α-quartz SiO2(0001) with 9.7 geminal silanols per nm², etch step (*O)2SiF2 + HCl(g) + H2O(g) → (*O)SiClF2 + *OH + H2O(g) (HCl breaking the Si-O back bond, with H2O as the proton's relay), 1.44 nm² cell by rev-vdW-DF2//r²SCAN+rVV10 (remark: r2SCAN+rVV10 missed its lab check on barriers; a higher saddle may lie on the way; the saddle covers only a later part of the step) => E(TS) − E(separated reactants) 0.58 eV